crystal & space group & theory & ε_1 at 633 nm & imaginary part of the dielectric function at 633 nm \\
\hline
ZnGa12Al7 & R-3 & r²SCAN & -53 & 24 \\
Co7Zn & Fm-3m & r²SCAN & -11 & 17 \\
AuBi2As & R-3m & r2SCAN+rVV10 & -38 & 18 \\
Pd3CuGa4 & R3 & r²SCAN & 2.8 & 32 \\